Calculated properties

Q: What does DFT-PBE give for ordered Ge0.5Si0.5O2 (P-42_1m)?
A: The calculated widest gap in the density of states around EF is 2.633 eV and the calculated E_gap (HOMO-LUMO) is 2.633 eV.

Task: estimate the DFT-PBE result for ZrTa4C5 (Immm).
Answer: atomic volume 11.5 Å^3/atom

Task: estimate the DFT-r2SCAN result for HfW2MoN4 (Pm).
Answer: atomic volume 10.5 Å^3/atom

Task: estimate the DFT-PBEsol result for O-site N (NO) (next to 1 Sb and 1 Ta) in K2TaSbO6 (P4/mmm) (8.33% N doping).
Answer: total spin moment per cell 1 μB and largest local magnetic moment (spin contribution) 0.240 μB

Q: What does DFT-r2SCAN give for the (111) surface of vacancy-ordered double perovskite Cs2WCl6 (Fm-3m) (12.2 Å film)?
A: The WF is 3.95 eV.

Task: estimate the DFT-PBE result for Pb2Sn4S3Se3 (Pm).
Answer: calculated E_gap (HOMO-LUMO) 0.025 eV

Task: estimate the DFT-PBE result for a (11-20)-oriented hcp Pt surface (5.5 Å slab).
Answer: mean NN distance 2.546 Å, film thickness measured between the outermost atomic centers 3.726 Å and closest atom–atom distance 2.546 Å

Task: estimate the PET-OMat-S (machine-learned potential) result for a (110)-oriented face-centered cubic Ti surface (22.9 Å slab).
Answer: surface energy 1.77 J/m^2
Measurements on Ti (P63/mmc) find a mean surface energy of 1.7 J/m².

Q: What does DFT-r2SCAN give for a (010)-oriented MoGeO4 surface (Cmmm) (10.1 Å slab) (remark: not the ground state)?
A: The WF is 5.31 eV.

Q: What does DFT-PBE give for Mn substituting for Zn in CdZnTe2 (R3m) (25% Mn)?
A: The total spin moment per cell is 5 μB and the largest local magnetic moment (spin contribution) is 4.229 μB.

Task: estimate the DFT-PBE result for Si-site Sn (SnSi) in HfTiGe2Si2 (F222) (8.33% Sn doping).
Answer: DOS near EF (about ±0.4 eV) 0.368 states/eV per atom

Task: estimate the DFT-HSE06 result for Cu3NbSe3S (R3m).
Answer: calculated band gap 2.29 eV

Task: estimate the AM05 result for a (11-20)-oriented GaAl4P4As surface (R3m) (7.8 Å slab) (remark: doubtful: it includes the strain energy of another functional's geometry).
Answer: surface energy 0.89 J/m^2

Q: What does DFT (LDA) give for Al-site Sn (SnAl) (site 1 of 2) in β-AlF3 (1 out of 6) (remark: doubtful: it includes the strain energy of another functional's geometry)?
A: The energy of substitution is 7.12 eV.

Q: What does DFT-PBE give for a (11-20)-oriented hexagonal WSi2 surface (10.0 Å slab)?
A: The calculated band gap is 0.00 eV.
As measured, WSi2 (hexagonal, P6222) has a band gap of 0.4 eV (film, thermal gap from intrinsic region above 800 K, metastable phase, sheet resistivity vs temperature).

Q: What does DFT (LDA) give for the (100) surface of Sr2ZrTiO6 (I4/m) (8.3 Å film)?
A: The calculated direct band gap is 3.020 eV.

Q: What does DFT-r2SCAN give for SrPbHfTiO6 (I-4)?
A: The calculated band gap is 2.95 eV.

Task: estimate the mBJ result for InScAl2O6 (Cm).
Answer: directionally averaged hole effective mass (harmonic mean) 2.634 m₀

Q: What does PET-MAD-S 1.6 (machine-learned potential) give for Ga2AlSb3 (P3m1)?
A: The atomic volume is 29.1 Å^3/atom.

Task: estimate the DFT-PBEsol result for a (11-20)-oriented LiVOS surface (R3m) (7.4 Å slab) (remark: doubtful: the cells may differ in a second way, such as a distortion that only some of them made, so their differences needn't come from the stated change).
Answer: ionization energy 3.95 eV

Task: estimate the r2SCAN+D4 result for Au3CuIn2 (P4mm) (remark: doubtful: it includes the strain energy of another functional's geometry).
Answer: E_form -0.12 eV per atom

Q: What does DFT-r2SCAN give for In-site Zn (ZnIn) in Zr2InC MAX phase (P6_3/mmc) (25% Zn doping)?
A: The DOS near EF (about ±0.4 eV) is 0.411 states/eV per atom.

Q: What does DFT-PBEsol give for Si6CSn2Ge3 (Cm)?
A: The DOS near EF (about ±0.4 eV) is 0.188 states/eV per atom.

Q: What does PBE+D3 give for In9Ga3Se6Te5S (P31m) (remark: doubtful: it includes the strain energy of another functional's geometry)?
A: The E_form is -0.44 eV per atom.

Q: What does DFT-PBEsol give for Ba2Mg3HfZrCo2 (Pm)?
A: The DOS near EF (about ±0.4 eV) is 0.860 states/eV per atom.

Q: What does DFT-PBEsol give for the (110) surface of SnGe (F-43m) (6.5 Å film, hydrogen-capped)?
A: The EA is 3.68 eV.

Q: What does DFT-PBE give for ZrTaNbN3 (Cm)?
A: The E_form is -1.29 eV per atom.

Task: estimate the PET-OMat-S+D3(BJ) (machine-learned potential) result for Hg4ZnTe5 (Imm2).
Answer: bulk modulus B0 40 GPa

Task: estimate the MACE-MPA-0 (machine-learned potential) result for a (100)-oriented ordered Si1.5Ge0.5C surface (Imm2) (4.9 Å slab).
Answer: surface energy 1.32 J/m^2

Q: What does DFT-r2SCAN give for a (001) film of Fe2Ni3 (about 13 Å thick ({110} on the underlying cubic axes))?
A: The WF is 4.29 eV.

Task: estimate the PET-OMAD-S (machine-learned potential) result for YSc3InN5 (Imm2).
Answer: E_form -1.56 eV per atom

Q: What does DFT-PBEsol give for neutral H at an interstitial site (H_i) in RuO2 (P4_2/mnm) (supercell size: 24 atoms, chemical potential limit: O-rich)?
A: The defect formation enthalpy ΔHf is -0.22 eV.